DFT results

| formula | symmetry | case | functional | remark | density of states within about 0.4 eV of the Fermi level [states/eV per atom] |
|---|---|---|---|---|---|
| trigonal PtPBr | P3m1 | point defect V$_\text{P}^{0}$, cell size N$_{atoms}$ = 27 | r2SCAN | - | 0.335 |
| Li15Si4 | I-43d | Ge substituting for Si, 1 in 8 | PBE | doubtful | 0.245 |